optB86b-vdW on r²SCAN geometries gives silver impurity atoms dissolved in niobium trialuminide (NbAl₃) [I4/mmm, No. 139] (element-rich limits at μi = μi(pure element) or where a vacancy formation energy reaches zero, other compounds neglected) (remark: the same calculation in r2SCAN missed its lab check) a Q (V_Al mechanism, equilibrium, Nb-rich, from the most stable site) of 3.17 eV and an equilibrium activation energy Q for diffusion via Al vacancies in the Al-rich limit, measured from its lowest-energy site of 3.97 eV.
r2SCAN gives dissolved Sc in TiAl3 [I4/mmm] (rich limits set by the pure elements or spontaneous vacancies, ignoring other compounds) (remark: this method missed its lab check; this route is in doubt) a Q (V_Al mechanism, equilibrium, Ti-rich, from the most stable site) of 3.10 eV and an equilibrium activation energy Q for diffusion via Al vacancies in the Al-rich limit, measured from its lowest-energy site of 5.60 eV.